Calculated properties

Q: What does ωB97M-V/SMD//B3LYP-D4 give for the first intermediate in the aqueous cleavage of the Ge-O bond of Ge(OH)3-OGe(OH)3 (a cluster model of GeO2) by oxalic acid (3 further explicit waters, etchant at 1 mol/L, associative path; at this point: adduct)?
A: The Ge-O Wiberg bond order (bond to the leaving group) is 0.69, the intrinsic atomic orbital charge on the central Ge is 1.74 e and the intrinsic atomic orbital charge on the leaving O is -0.93 e.

Q: What does r2SCAN on HSE06 geometries give for the (C_{N} + Zr_{Al}) complex in 2H-AlN (charge +1, spin 1/2, about C3v symmetry, nucleus: Zr with 3 N at 2.04 Å and 1 C at 2.10 Å, part of the defect, 2.1 Å from the atom with the most spin) (remark: the isotropic part lacks core polarization; in a test radical the isotropic part was over 25% off the all-electron value)?
A: The axial ⁹¹Zr hyperfine coupling b (A∥ = a + 2b) is -21.8 MHz.

Task: estimate the PBEsol ΔSCF on r2SCAN geometries result for Ba on Hf's site next to Ta on Hf's site in monoclinic HfO2 (P21/c) (charge -1, atom: Ba with 7 O at 2.36 to 2.59 Å, part of the defect) (remark: such values missed their lab check, which had only other elements).
Answer: core-level Ba 3d binding-energy shift (relative to Ba on Hf's site at charge -2) 0.27 eV

Q: What does r2SCAN molecular dynamics give for the recoil ejection of In from the surface of bare bixbyite In2O3(111) (kick 25° from the outward normal at a random open azimuth to the In atom, which has 5 In-O bonds to the surface and lies 0.87 Å below the highest atom, 1.78 nm² cell at 0 K, one trajectory after a recoil of 17.47 eV)?
A: The magnetic moment within the In's atomic spheres (at 11.42 fs) is 0.00 μB, the magnetic moment within the In's atomic spheres (at 22.16 fs) is 0.00 μB, the magnetic moment within the In's atomic spheres (at 33.76 fs) is 0.24 μB, the magnetic moment within the In's atomic spheres (at 46.1 fs) is 0.28 μB, the magnetic moment within the In's atomic spheres (at 59.28 fs) is 0.23 μB and the magnetic moment within the In's atomic spheres (at 73.63 fs) is 0.01 μB.

Task: estimate the HSE06 on r2SCAN geometries result for an O atom (bonded to 4 Zn; 3.16 Å from the defect) at an O vacancy holding two H (charge +2; as one H on metal and a hydroxyl; the missing O was bonded to 4 Zn; nearest metals Zn at 1.8 Å, Zn at 1.9 Å, Zn at 2.1 Å, Zn at 2.4 Å and Zn at 3.4 Å) in amorphous gallium zinc oxide with an atomic Ga:Zn ratio of 1:2 (remark: such values missed their lab check; a learned potential made the glass; the sign means little, as η is near 1).
Answer: quadrupole coupling C_Q of ¹⁷O 2.29 MHz

Task: estimate the harmonic transition-state theory on rev-vdW-DF2 result for the reaction Hf(MeCp)(NH)* → Hf(NH)* + (MeCp)* on Hf/N-terminated HfN(100) (remark: this method missed its lab check on barriers; close to its periodic image, so may depend on the cell's size).
Answer: log10 of the forward rate constant in s⁻¹ (200 °C) -7.3, log10 of the forward rate constant in s⁻¹ (300 °C) -4.0, log10 of the forward rate constant in s⁻¹ (400 °C) -1.7 and log10 of the backward rate constant in s⁻¹ (300 °C, per site at unit coverages) 4.3

Q: What does r2SCAN+rVV10 give for polar orthorhombic (Pca21) ZrO2 with Ga on 6.25% of the cation sites and compensating vacancies on 1.56% of the O sites ((001) film at 0% biaxial strain, one quasi-random Zr30Ga2O63 cell, uniform polarization reversal through the tetragonal structure) (remark: not checked against measurements; the reversed state isn't stable)?
A: The barrier to reach the tetragonal phase is 10.8 meV per formula unit.

Q: What does HSE06 give for W_{Zr} in monoclinic ZrO2 (P21/c, No. 14) (charge -1, spin 3/2, about C1 symmetry, nucleus: O with 2 Zr at 2.04 to 2.13 Å and 1 W at 2.12 Å, 2.12 Å from the atom with the most spin)?
A: The principal ¹⁷O hyperfine value (smallest in size) is 0.70 MHz, the principal ¹⁷O hyperfine value (middle in size) is 2.04 MHz, the principal ¹⁷O hyperfine value (largest in size) is 4.98 MHz and the core-polarization part of the isotropic ¹⁷O hyperfine coupling is 0.59 MHz.